DFT results

1. orthorhombic Ag2Cs2Se4Zr [C222]: HSEsol computed minimum direct band gap 3.12 eV, D_calc 5.29 g/cc, decomposition energy ΔE_d (compound minus competing phases) -23 meV per atom
2. triclinic Br6Hg2Te [P1]: HSE06 computed minimum direct band gap 1.37 eV
3. monoclinic As4S2Se2 [C2/c]: HSE06 computed minimum direct band gap 2.27 eV
4. monoclinic Br5CsTl4 [C2/m]: PBE computed minimum direct band gap 2.93 eV
5. rhombohedral F3LiMg [R-3]: PBE0 computed minimum direct band gap 10.68 eV, D_calc 2.87 g/cc, decomposition energy ΔE_d (compound minus competing phases) 31 meV per atom
6. monoclinic cesium bisulfate [P21]: HSE06 computed minimum direct band gap 7.65 eV
7. tetragonal Fe2PbSe4 [I422]: r²SCAN+rVV10 computed minimum direct band gap 1.27 eV
8. BeSiF6 [R-3]: r²SCAN0 computed minimum direct band gap 12.86 eV, D_calc 3.49 g/cc, decomposition energy ΔE_d (compound minus competing phases) 95 meV per atom
9. trigonal rubidium aluminum sulfate [P-3]: HSE06 computed minimum direct band gap 8.30 eV
10. CsPTeO6 [P312]: HSE06 computed minimum direct band gap 5.32 eV
11. orthorhombic CdCeF6 [Pmn21]: r2SCAN computed minimum direct band gap 2.66 eV
12. tetragonal Ba2CaGe2O7 [P-421m]: r²SCANh computed minimum direct band gap 5.29 eV, D_calc 4.50 g/cc, decomposition energy ΔE_d (compound minus competing phases) 26 meV per atom
13. orthorhombic BLuO4Sr [Pnma]: r2SCAN computed minimum direct band gap 4.71 eV
14. orthorhombic tellurium disulfide [Pbca]: r²SCAN+D4 computed minimum direct band gap 1.42 eV
15. orthorhombic Cu2Se4SiSr [Ama2]: HSE06 computed minimum direct band gap 2.60 eV, D_calc 4.92 g/cc
16. Cu2MgI4 [I-42m]: HSE06 computed minimum direct band gap 3.41 eV
17. orthorhombic S4SiZn2 [Pmn21]: HSE06 computed minimum direct band gap 4.36 eV
18. Sr2BiH [P4/mmm]: HSE06 computed minimum direct band gap 0.82 eV
19. tetragonal BeMnO4Si [I-4]: r²SCAN+U computed minimum direct band gap 4.48 eV
20. hexagonal BeLiSb [P63mc]: r2SCAN computed minimum direct band gap 1.50 eV
21. orthorhombic manganese sesquioxide [Pca21]: r²SCAN+U computed minimum direct band gap 0.26 eV [experiment: Mn2O3 (ζ, perovskite, P-1): band gap = 0.45 eV (direct)]
22. rhombohedral beryllium telluride [R3m]: HSE06 computed minimum direct band gap 3.74 eV [experiment: BeTe (zinc blende, F-43m): smallest direct gap = 4.1 eV (300 K, optical reflection)]
23. cubic cesium strontium fluoride [Pm-3m]: r²SCAN0 computed minimum direct band gap 9.67 eV, D_calc 4.31 g/cc, decomposition energy ΔE_d (compound minus competing phases) 20 meV per atom
24. monoclinic Au2HgS2 [C2/m]: HSE06 computed minimum direct band gap 2.42 eV